Computed values

| compound | system | theory | isotropic ⁹Be hyperfine coupling a [MHz] | axial ⁹Be hyperfine coupling b (A∥ = a + 2b) [MHz] | quadrupole coupling eQVzz/h of ⁹Be [MHz] | net spin on the atom (in its Voronoi cell) [electrons] |
|---|---|---|---|---|---|---|
| diamond (carbon) | vacancy–Be defect pair (V_C–Be_C), charge -2, spin 1, about C3v symmetry, nucleus: Be with 3 C at 1.73 Å, part of the defect, 2.32 Å from the atom with the most spin | DD-PBE0 on HSE06 geometries | 5.49 | -0.23 | 1.17 | -0.012 |
| AlN (aluminum nitride) | Ti–Be defect pair (Ti_Al–Be_Al), charge +1, spin 1/2, about Cs symmetry, nucleus: Be with 3 N at 1.70 to 1.78 Å, part of the defect, 2.56 Å from the atom with the most spin | PBEsol on HSE06 geometries | -0.26 | -0.47 | 1.80 | 0.011 |